First-principles data

Task: estimate the DFT-HSE06 result for C8H13NO2 in P21.
Answer: computed smallest direct band-gap energy Eg,dir 5.27 eV and computed Eg (with SOC) 5.15 eV

Q: What does DFT-r2SCAN give for KTmSiS4 in P21 (remark: 4f levels left out)?
A: The computed smallest direct band-gap energy Eg,dir is 3.36 eV.

Q: What does DFT-HSE06 give for YAgTeSe in P21?
A: The computed smallest direct band-gap energy Eg,dir is 1.44 eV, the computed Eg (with SOC) is 1.37 eV and the computed smallest same-k valence-to-conduction gap with SOC is 1.37 eV.

Q: What does DFT-HSE06 give for Fr2AuSbCl6 in Fm-3m?
A: The computed smallest direct band-gap energy Eg,dir is 2.29 eV, the computed Eg (with SOC) is 0.84 eV and the computed smallest same-k valence-to-conduction gap with SOC is 2.18 eV.

Task: estimate the DFT-HSE06 result for Rb3MoO3F3 in R3.
Answer: computed smallest direct band-gap energy Eg,dir 5.57 eV and computed Eg (with SOC) 5.56 eV

Q: What does DFT-HSE06 give for Rb3PrBi2Se6 in C2/m (remark: 4f levels left out)?
A: The computed smallest direct band-gap energy Eg,dir is 2.62 eV.

Q: What does DFT-HSE06 give for Rb3ScSi2O7 in P63/mmc?
A: The computed smallest direct band-gap energy Eg,dir is 5.48 eV and the computed Eg (with SOC) is 5.48 eV.

Task: estimate the DFT-r2SCAN result for MnCr2TiSe6 in R3.
Answer: computed smallest direct band-gap energy Eg,dir 0.25 eV

Q: What does DFT-HSE06 give for orthorhombic LaYO3 in Pnma?
A: The computed smallest direct band-gap energy Eg,dir is 6.33 eV and the computed Eg (with SOC) is 6.31 eV.

Task: estimate the DFT-HSE06 result for C15H17N3 in P-1.
Answer: computed smallest direct band-gap energy Eg,dir 3.60 eV and computed Eg (with SOC) 3.55 eV

Task: estimate the DFT-HSE06 result for pyrochlore Dy2Ti2O7 (remark: 4f levels left out).
Answer: computed smallest direct band-gap energy Eg,dir 4.50 eV

Q: What does DFT-HSE06 give for InTeBr in P21/c?
A: The computed smallest direct band-gap energy Eg,dir is 2.52 eV, the computed Eg (with SOC) is 2.36 eV and the computed smallest same-k valence-to-conduction gap with SOC is 2.36 eV.

Task: estimate the DFT-HSE06 result for KAc2PaSe6 in R3.
Answer: computed smallest direct band-gap energy Eg,dir 2.94 eV, computed Eg (with SOC) 2.67 eV and computed smallest same-k valence-to-conduction gap with SOC 2.70 eV

Q: What does DFT-HSE06 give for CsNa2LiF4 in Cmcm?
A: The computed smallest direct band-gap energy Eg,dir is 8.25 eV and the computed Eg (with SOC) is 8.24 eV.

Task: estimate the DFT-HSE06 result for C10H8ClN in Pca21.
Answer: computed smallest direct band-gap energy Eg,dir 3.83 eV and computed Eg (with SOC) 3.83 eV

Q: What does DFT-r2SCAN give for Pb2YAlS5 in Cmc21?
A: The computed smallest direct band-gap energy Eg,dir is 2.45 eV and the computed Eg (with SOC) is 1.55 eV.

Q: What does DFT-HSE06 give for Na2PSe2S in C2/m?
A: The computed smallest direct band-gap energy Eg,dir is 3.25 eV and the computed Eg (with SOC) is 2.87 eV.

Task: estimate the DFT-HSE06 result for V4O9 in Cmmm.
Answer: computed smallest direct band-gap energy Eg,dir 1.87 eV

Task: estimate the DFT-HSE06 result for C14H12N2O5 in P-1.
Answer: computed smallest direct band-gap energy Eg,dir 3.13 eV and computed Eg (with SOC) 3.12 eV

Q: What does DFT-HSE06 give for K5AgSb2 in R-3m?
A: The computed smallest direct band-gap energy Eg,dir is 1.61 eV, the computed Eg (with SOC) is 1.27 eV and the computed smallest same-k valence-to-conduction gap with SOC is 1.45 eV.

Q: What does r²SCAN+U give for Tl2YNpCl8 in P2/m?
A: The computed smallest direct band-gap energy Eg,dir is 2.77 eV and the computed Eg (with SOC) is 2.42 eV.

Task: estimate the r²SCAN+rVV10 result for Rb2TeCl4F2 in C2/m.
Answer: computed smallest direct band-gap energy Eg,dir 3.31 eV and computed Eg (with SOC) 2.86 eV

Task: estimate the DFT-HSE06 result for RbK2InI4 in P2/m.
Answer: computed smallest direct band-gap energy Eg,dir 3.68 eV, computed Eg (with SOC) 3.54 eV and computed smallest same-k valence-to-conduction gap with SOC 3.58 eV

Q: What does DFT-HSE06 give for AlAsO4 in I-4?
A: The computed smallest direct band-gap energy Eg,dir is 6.61 eV and the computed Eg (with SOC) is 6.60 eV.